[harmonic transition-state theory on r²SCAN+rVV10//rev-vdW-DF2] CH3CH2OH* → CH3CH2O* + H* on Ru(0001) (remark: the same calculation in rev-vdW-DF2 missed its lab check on barriers): log10 of the forward rate constant in s⁻¹ at 200 °C = 6.9, log10 of the forward rate constant in s⁻¹ at 300 °C = 7.9, log10 of the forward rate constant in s⁻¹ at 400 °C = 8.6, log10 of the reverse rate constant in s⁻¹ at 300 °C, per site at unit coverages = 0.3, log10 of the reaction probability per incident gas molecule at 300 °C = -0.2
[harmonic transition-state theory on optB88-vdW//rev-vdW-DF2] NH2NH* → NHNH* + H* on Mo(110) (remark: the same calculation in rev-vdW-DF2 missed its lab check on barriers): log10 of the forward rate constant in s⁻¹ at 200 °C = 4.6, log10 of the forward rate constant in s⁻¹ at 300 °C = 6.1, log10 of the forward rate constant in s⁻¹ at 400 °C = 7.3, log10 of the reverse rate constant in s⁻¹ at 300 °C, per site at unit coverages = -2.2